Simulation summary

compound	method	remark	result
film of orthorhombic Nb<sub>3</sub>B<sub>4</sub> (001) on tetragonal Ba<sub>3</sub>SiO<sub>5</sub> (001)	r2SCAN+rVV10	-	minimum distance across the interface d<sub>min</sub> 1.87 Å; interface dipole 3.61 eV
film of cubic TiW (110) [bcc (110)] on cubic ScNiBi (110)	r2SCAN+rVV10	this method failed a lab check: work of separation	work of separation 3.51 J/m²
film of hexagonal YGa<sub>2</sub> (10-11) on cubic MgAl<sub>2</sub>O<sub>4</sub> (110)	r2SCAN+rVV10	this method failed a lab check: work of separation	work of separation 1.42 J/m²
cubic Laves phase ScNi<sub>2</sub> (110) on cubic CdTe (110)	r2SCAN+rVV10 with HSE06 band edges	this method failed a lab check: a barrier's change between two metals on one substrate	n-type barrier height 0.117 eV; p-type barrier height 1.17 eV